{"compound": "TaTlI6", "space_group": "C2/c", "method": "r²SCAN+rVV10", "E above hull [meV/atom]": 0.0, "E_coh per atom [eV/atom]": 3.00, "ρ [g/cm^3]": 6.07, "SOC-corrected formation energy [eV/atom]": -0.549}
{"compound": "Bi2FeO7Se2Cl3", "space_group": "P21/m", "method": "r²SCAN+U+rVV10", "magnetic ordering temperature in the mean-field approximation [K]": 205, "Weiss temperature θ_W [K]": -213}
{"compound": "Al2Ru3B2", "space_group": "Cmmm", "method": "r2SCAN meta-GGA", "NN B–B separation [Å]": 1.80, "Ru–B nearest-neighbor distance [Å]": 2.26, "Ru–Al nearest-neighbor distance [Å]": 2.52}
{"compound": "NiIrSi", "space_group": "F-43m", "method": "r2SCAN meta-GGA", "shear elastic modulus [GPa]": 87.7, "elastic modulus (E) [GPa]": 234, "ν": 0.33, "ρ [g/cm^3]": 11.5, "B [GPa]": 233, "universal anisotropy": 0.23}
{"compound": "CuSrCsI4", "space_group": "P21/m", "method": "r²SCAN+rVV10", "per-atom electron population of the occupied Cs(5p) states": 6.0, "centre of gravity of the occupied Cs 5p states with respect to the top of the valence band [eV]": -8.46, "per-atom electron population of the occupied Cu(3d) states": 9.9, "centre of gravity of the occupied Cu 3d states with respect to the top of the valence band [eV]": -1.00, "per-atom electron population of the occupied I(5p) states": 5.6, "centre of gravity of the occupied I 5p states with respect to the top of the valence band [eV]": -2.48}
{"compound": "Ca2Pt4SnSb3", "space_group": "P-4m2", "method": "r2SCAN meta-GGA", "optical reflectivity R at 450 nm [%]": 37, "optical reflectivity R at 550 nm [%]": 48, "optical reflectivity R at 633 nm [%]": 52, "optical reflectivity R at 650 nm [%]": 54}
{"compound": "Sc4As3Se", "space_group": "Pm-3m", "method": "r2SCAN meta-GGA", "11 component of the elastic stiffness tensor in Voigt notation [GPa]": 211, "12 component of the elastic stiffness tensor in Voigt notation [GPa]": 33.5, "44 component of the elastic stiffness tensor in Voigt notation [GPa]": 51.0}
{"compound": "SnPO4", "space_group": "C2/m", "method": "r2SCAN meta-GGA", "mean Bader effective charge Q_B of Sn [e]": 2.18, "mean Bader effective charge Q_B of P [e]": 3.88, "mean Bader effective charge Q_B of O [e]": -1.51}